DFT results

1. SiF4 adsorbed on bare NiAl(110), coverage 1.08 per nm², intact: r2SCAN+rVV10 (remark: partly dissociated, with a bond stretched by over 18%) net Bader charge on the adsorbate -1.04 e, work function change on adsorption 0.72 eV
2. elementary step CH₃CHCH₂* → CH₂CHCH₂* + H* on CH₃C-covered Rh(111) with 4.0 preadsorbed CH₃C per nm², slab cell with a surface area of 1.01 nm²: RPBE//rev-vdW-DF2 reverse activation barrier from the separately adsorbed products 0.78 eV, energy of the transition state less that on the clean surface, both relative to the gas 0.49 eV
3. reduced-density amorphous InGaZnO₄ (ρ = 5.53 g cm⁻³), In atom (with a share of the trapped electrons; neighbours O at 2.08, 2.27 and 2.52 Å; nearest metal Ga at 2.68 Å; 3.38 Å from the defect) at an O vacancy holding one H (charge -1; as H on metal; the missing O was bonded to 2 In, 1 Ga and 1 Zn; nearest metals Zn at 1.9 Å, Ga at 2.0 Å, In at 2.6 Å, In at 2.8 Å and Ga at 3.2 Å): HSE06 ΔSCF on r2SCAN geometries (remark: not checked against measurements; a learned potential made the glass; metals trap two of the electrons, and in HSE06 such forms are almost never as stable as charge +1; without the cell's charged background, about 0.2 eV higher per unit of positive charge) core-level In 3d binding-energy shift (relative to its element's mean in the defect-free film) -0.40 eV
4. WO2(CH3)Cl adsorbed on W(110): optB88-vdW//rev-vdW-DF2 (remark: the same calculation in rev-vdW-DF2 missed its lab check; some starts fell apart, so it may be short-lived) formation energy (against W(s), CH4(g), HCl(g), H2O(g) and H2(g)) -3.66 eV